| Crystal | Space group | Method | Result | lab value |
|---|---|---|---|---|
| Y6AlN7 | C2/m | SevenNet-l3i5 (machine-learned potential) | volume 14.1 Å³ per atom | - |
| In2AlN3 | P63mc | DFT-PBE | lowest optical phonon at the zone centre (negative if imaginary) 52.25 cm⁻¹ | - |
| InGa2P3 | P6_3mc | PET-OMat-S (machine-learned potential) | bulk modulus 67 GPa | - |
| spinel trihafnium tetranitride | - | SCAN | calculated band gap 1.21 eV | Hf3N4 (cubic (c-Hf3N4), I-43d): band gap = 1.8 eV |